[r2SCAN+rVV10 on rescaled r2SCAN geometries] MoC [No. 187], F at a vacancy trap on the C sublattice (remark: not checked against measurements): common logarithm of the vacancy content per matrix atom that puts half of the F in F–vacancy complexes at 100 °C = -66.7, common logarithm of the vacancy content per matrix atom that puts half of the F in F–vacancy complexes at 400 °C = -37.0, common logarithm of the vacancy content per matrix atom that puts half of the F in F–vacancy complexes at 800 °C = -23.1